Calculated properties

Pt3Cu5 [Cmmm, no. 65] by r2SCAN => 11 component of the elastic stiffness tensor in Voigt notation 229 GPa, 12 component of the elastic stiffness tensor in Voigt notation 188 GPa, 13 component of the elastic stiffness tensor in Voigt notation 179 GPa, 22 component of the elastic stiffness tensor in Voigt notation 257 GPa, 23 component of the elastic stiffness tensor in Voigt notation 172 GPa, 33 component of the elastic stiffness tensor in Voigt notation 259 GPa
Ba2PtBi2 [C2/m, no. 12] by r2SCAN+rVV10 => 11 component of the elastic stiffness tensor in Voigt notation 60.1 GPa, 12 component of the elastic stiffness tensor in Voigt notation 35.2 GPa, 13 component of the elastic stiffness tensor in Voigt notation 16.9 GPa, 22 component of the elastic stiffness tensor in Voigt notation 70.6 GPa, 23 component of the elastic stiffness tensor in Voigt notation 34.9 GPa, 33 component of the elastic stiffness tensor in Voigt notation 64.1 GPa
SmIrIn2 [Cmcm, no. 63] by r2SCAN => 11 component of the elastic stiffness tensor in Voigt notation 147 GPa, 12 component of the elastic stiffness tensor in Voigt notation 79.1 GPa, 13 component of the elastic stiffness tensor in Voigt notation 99.0 GPa, 22 component of the elastic stiffness tensor in Voigt notation 138 GPa, 23 component of the elastic stiffness tensor in Voigt notation 75.3 GPa, 33 component of the elastic stiffness tensor in Voigt notation 116 GPa
La2FeRuAs2O2 [P-4m2, no. 115] by r2SCAN => 11 component of the elastic stiffness tensor in Voigt notation 180 GPa, 12 component of the elastic stiffness tensor in Voigt notation 60.6 GPa, 13 component of the elastic stiffness tensor in Voigt notation 68.6 GPa, 33 component of the elastic stiffness tensor in Voigt notation 115 GPa, 44 component of the elastic stiffness tensor in Voigt notation 43.3 GPa, 66 component of the elastic stiffness tensor in Voigt notation 56.6 GPa
Mn2V3O8 [C2/m, no. 12] by r2SCAN+U => 44 component of the elastic stiffness tensor in Voigt notation 74.7 GPa, 55 component of the elastic stiffness tensor in Voigt notation 55.8 GPa, 66 component of the elastic stiffness tensor in Voigt notation 28.3 GPa, 15 component of the elastic stiffness tensor in Voigt notation 14.2 GPa, 25 component of the elastic stiffness tensor in Voigt notation -7.7 GPa, 35 component of the elastic stiffness tensor in Voigt notation -50.9 GPa
C6H4N10S2Zn [C2/c, no. 15] by r2SCAN+rVV10 => 11 component of the elastic stiffness tensor in Voigt notation 16.4 GPa, 12 component of the elastic stiffness tensor in Voigt notation 11.7 GPa, 13 component of the elastic stiffness tensor in Voigt notation 4.9 GPa, 22 component of the elastic stiffness tensor in Voigt notation 29.0 GPa, 23 component of the elastic stiffness tensor in Voigt notation 23.4 GPa, 33 component of the elastic stiffness tensor in Voigt notation 62.2 GPa
Y2Fe2Ge2C [C2/m, no. 12] by r2SCAN => 46 component of the elastic stiffness tensor in Voigt notation 7.1 GPa
LaNiRhSbP [P4/nmm, no. 129] by r2SCAN => 11 component of the elastic stiffness tensor in Voigt notation 189 GPa, 12 component of the elastic stiffness tensor in Voigt notation 95.5 GPa, 13 component of the elastic stiffness tensor in Voigt notation 89.9 GPa, 33 component of the elastic stiffness tensor in Voigt notation 194 GPa, 44 component of the elastic stiffness tensor in Voigt notation 71.9 GPa, 66 component of the elastic stiffness tensor in Voigt notation 55.0 GPa
SrRh2(P2O7)2 [P-1, no. 2] by r2SCAN => 11 component of the elastic stiffness tensor in Voigt notation 150 GPa, 12 component of the elastic stiffness tensor in Voigt notation 65.5 GPa, 13 component of the elastic stiffness tensor in Voigt notation 71.7 GPa, 22 component of the elastic stiffness tensor in Voigt notation 186 GPa, 23 component of the elastic stiffness tensor in Voigt notation 68.3 GPa, 33 component of the elastic stiffness tensor in Voigt notation 130 GPa
Ba4Sr2Ca3 [C2/m, no. 12] by r2SCAN => 44 component of the elastic stiffness tensor in Voigt notation 11.8 GPa, 55 component of the elastic stiffness tensor in Voigt notation 1.7 GPa, 66 component of the elastic stiffness tensor in Voigt notation 11.4 GPa, 15 component of the elastic stiffness tensor in Voigt notation 0.7 GPa, 25 component of the elastic stiffness tensor in Voigt notation -0.2 GPa, 35 component of the elastic stiffness tensor in Voigt notation 0.4 GPa
LiLa4NiO8 [Cmmm] by r2SCAN+U => 11 component of the elastic stiffness tensor in Voigt notation 246 GPa, 12 component of the elastic stiffness tensor in Voigt notation 105 GPa, 13 component of the elastic stiffness tensor in Voigt notation 93.6 GPa, 22 component of the elastic stiffness tensor in Voigt notation 282 GPa, 23 component of the elastic stiffness tensor in Voigt notation 101 GPa, 33 component of the elastic stiffness tensor in Voigt notation 214 GPa
Ca3SbAs [Pmmn] by r2SCAN+rVV10 => 11 component of the elastic stiffness tensor in Voigt notation 88.2 GPa, 12 component of the elastic stiffness tensor in Voigt notation 22.1 GPa, 13 component of the elastic stiffness tensor in Voigt notation 39.1 GPa, 22 component of the elastic stiffness tensor in Voigt notation 73.1 GPa, 23 component of the elastic stiffness tensor in Voigt notation 19.1 GPa, 33 component of the elastic stiffness tensor in Voigt notation 70.9 GPa
ordered Sn0.5Ge0.5S [P21/m, no. 11] by r2SCAN+rVV10 => 44 component of the elastic stiffness tensor in Voigt notation 25.4 GPa, 55 component of the elastic stiffness tensor in Voigt notation 21.1 GPa, 66 component of the elastic stiffness tensor in Voigt notation 40.4 GPa, 15 component of the elastic stiffness tensor in Voigt notation -1.5 GPa, 25 component of the elastic stiffness tensor in Voigt notation 2.6 GPa, 35 component of the elastic stiffness tensor in Voigt notation 1.2 GPa
SrCr6S8 [R-3, no. 148] by r2SCAN => 11 component of the elastic stiffness tensor in Voigt notation 90.0 GPa, 12 component of the elastic stiffness tensor in Voigt notation 26.0 GPa, 13 component of the elastic stiffness tensor in Voigt notation 37.5 GPa, 33 component of the elastic stiffness tensor in Voigt notation 150 GPa, 44 component of the elastic stiffness tensor in Voigt notation 31.8 GPa, 14 component of the elastic stiffness tensor in Voigt notation 8.0 GPa
CaLaCrVO6 [Pc] by r2SCAN+U => 44 component of the elastic stiffness tensor in Voigt notation 97.2 GPa, 55 component of the elastic stiffness tensor in Voigt notation 101 GPa, 66 component of the elastic stiffness tensor in Voigt notation 108 GPa, 15 component of the elastic stiffness tensor in Voigt notation 0.5 GPa, 25 component of the elastic stiffness tensor in Voigt notation 3.0 GPa, 35 component of the elastic stiffness tensor in Voigt notation -4.7 GPa
Ag2FeAlO4 [P-3m1, no. 164] by r2SCAN+U => 11 component of the elastic stiffness tensor in Voigt notation 259 GPa, 12 component of the elastic stiffness tensor in Voigt notation 87.6 GPa, 13 component of the elastic stiffness tensor in Voigt notation 82.9 GPa, 33 component of the elastic stiffness tensor in Voigt notation 458 GPa, 44 component of the elastic stiffness tensor in Voigt notation 13.9 GPa, 14 component of the elastic stiffness tensor in Voigt notation -1.2 GPa
PbVO2(PO4) [P21/c, no. 14] by r2SCAN => 46 component of the elastic stiffness tensor in Voigt notation -6.6 GPa
Mg3SeO6 [R-3, no. 148] by r2SCAN => 11 component of the elastic stiffness tensor in Voigt notation 276 GPa, 12 component of the elastic stiffness tensor in Voigt notation 85.2 GPa, 13 component of the elastic stiffness tensor in Voigt notation 89.0 GPa, 33 component of the elastic stiffness tensor in Voigt notation 244 GPa, 44 component of the elastic stiffness tensor in Voigt notation 92.9 GPa, 14 component of the elastic stiffness tensor in Voigt notation -5.9 GPa
Na2Pb2US6 [C2/m, no. 12] by r2SCAN+rVV10 => 46 component of the elastic stiffness tensor in Voigt notation 4.6 GPa
MnSe2O5 [C2/c, no. 15] by r2SCAN+U => 11 component of the elastic stiffness tensor in Voigt notation 113 GPa, 12 component of the elastic stiffness tensor in Voigt notation 48.8 GPa, 13 component of the elastic stiffness tensor in Voigt notation 14.6 GPa, 22 component of the elastic stiffness tensor in Voigt notation 123 GPa, 23 component of the elastic stiffness tensor in Voigt notation 23.4 GPa, 33 component of the elastic stiffness tensor in Voigt notation 46.2 GPa
Ti4InC2As [P-6m2, no. 187] by r2SCAN => 11 component of the elastic stiffness tensor in Voigt notation 263 GPa, 12 component of the elastic stiffness tensor in Voigt notation 99.6 GPa, 13 component of the elastic stiffness tensor in Voigt notation 89.5 GPa, 33 component of the elastic stiffness tensor in Voigt notation 280 GPa, 44 component of the elastic stiffness tensor in Voigt notation 110 GPa
Zr6BBi2 [P-62m, no. 189] by r2SCAN => 11 component of the elastic stiffness tensor in Voigt notation 200 GPa, 12 component of the elastic stiffness tensor in Voigt notation 80.1 GPa, 13 component of the elastic stiffness tensor in Voigt notation 77.3 GPa, 33 component of the elastic stiffness tensor in Voigt notation 165 GPa, 44 component of the elastic stiffness tensor in Voigt notation 78.8 GPa
TiV3Sb2(PO4)6 [P1, no. 1] by r2SCAN+U => 24 component of the elastic stiffness tensor in Voigt notation 1.9 GPa, 25 component of the elastic stiffness tensor in Voigt notation 4.2 GPa, 26 component of the elastic stiffness tensor in Voigt notation 1.3 GPa, 34 component of the elastic stiffness tensor in Voigt notation 2.8 GPa, 35 component of the elastic stiffness tensor in Voigt notation -1.3 GPa, 36 component of the elastic stiffness tensor in Voigt notation 3.1 GPa
Sc4CP2 [Pbam, no. 55] by r2SCAN => 44 component of the elastic stiffness tensor in Voigt notation 68.6 GPa, 55 component of the elastic stiffness tensor in Voigt notation 70.2 GPa, 66 component of the elastic stiffness tensor in Voigt notation 71.9 GPa
La3Cu3Zn8 [Immm, no. 71] by r2SCAN => 11 component of the elastic stiffness tensor in Voigt notation 131 GPa, 12 component of the elastic stiffness tensor in Voigt notation 60.1 GPa, 13 component of the elastic stiffness tensor in Voigt notation 44.1 GPa, 22 component of the elastic stiffness tensor in Voigt notation 99.5 GPa, 23 component of the elastic stiffness tensor in Voigt notation 67.6 GPa, 33 component of the elastic stiffness tensor in Voigt notation 100 GPa
Tb2Al [Pnma, no. 62] by r2SCAN => 11 component of the elastic stiffness tensor in Voigt notation 92.5 GPa, 12 component of the elastic stiffness tensor in Voigt notation 29.1 GPa, 13 component of the elastic stiffness tensor in Voigt notation 33.9 GPa, 22 component of the elastic stiffness tensor in Voigt notation 99.7 GPa, 23 component of the elastic stiffness tensor in Voigt notation 52.2 GPa, 33 component of the elastic stiffness tensor in Voigt notation 87.1 GPa
BaSrPdAu [Amm2] by r2SCAN => 11 component of the elastic stiffness tensor in Voigt notation 58.0 GPa, 12 component of the elastic stiffness tensor in Voigt notation 31.7 GPa, 13 component of the elastic stiffness tensor in Voigt notation 30.1 GPa, 22 component of the elastic stiffness tensor in Voigt notation 57.4 GPa, 23 component of the elastic stiffness tensor in Voigt notation 23.7 GPa, 33 component of the elastic stiffness tensor in Voigt notation 55.8 GPa
SbTeI [C2/m, no. 12] by r2SCAN+rVV10 => 46 component of the elastic stiffness tensor in Voigt notation 2.0 GPa
CsAgCdTe2 [I-4m2] by r2SCAN+rVV10 => 11 component of the elastic stiffness tensor in Voigt notation 53.2 GPa, 12 component of the elastic stiffness tensor in Voigt notation 11.6 GPa, 13 component of the elastic stiffness tensor in Voigt notation 16.6 GPa, 33 component of the elastic stiffness tensor in Voigt notation 35.3 GPa, 44 component of the elastic stiffness tensor in Voigt notation 6.6 GPa, 66 component of the elastic stiffness tensor in Voigt notation 7.5 GPa
Y3Cu2Ge4 [C2/m] by r2SCAN => 46 component of the elastic stiffness tensor in Voigt notation -5.7 GPa
Hf2CBi2 [R-3m, no. 166] by r2SCAN+rVV10 => 11 component of the elastic stiffness tensor in Voigt notation 200 GPa, 12 component of the elastic stiffness tensor in Voigt notation 70.0 GPa, 13 component of the elastic stiffness tensor in Voigt notation 14.0 GPa, 33 component of the elastic stiffness tensor in Voigt notation 66.2 GPa, 44 component of the elastic stiffness tensor in Voigt notation 5.4 GPa, 14 component of the elastic stiffness tensor in Voigt notation -3.8 GPa
CaSn2F6 [P-1, no. 2] by r2SCAN+rVV10 => 24 component of the elastic stiffness tensor in Voigt notation -0.2 GPa, 25 component of the elastic stiffness tensor in Voigt notation -4.0 GPa, 26 component of the elastic stiffness tensor in Voigt notation -0.9 GPa, 34 component of the elastic stiffness tensor in Voigt notation -2.6 GPa, 35 component of the elastic stiffness tensor in Voigt notation 5.0 GPa, 36 component of the elastic stiffness tensor in Voigt notation -2.2 GPa